| formula | space group | theory | result | lab value |
|---|---|---|---|---|
| α-tellurium dioxide | P4₁2₁2, No. 92 | r²SCAN+U+rVV10 | calculated density 6.06 g cm⁻³ | density = 5.99 g/cm³ (paratellurite, 298 K) |
| tetragonal LuMn₂Si₂ | I4/mmm, No. 139 | r²SCAN | formation energy per atom -0.61 eV atom⁻¹ | - |